Computed values

| formula | space group | functional | remark | electron effective mass [m0] |
|---|---|---|---|---|
| lanthanum yttrium selenide (La3YSe8) | Cm, No. 8 | WC | doubtful | 0.33 |
| strontium magnesium oxide (SrMgO4) | C2, No. 5 | GGA-PBEsol | - | 1.32 |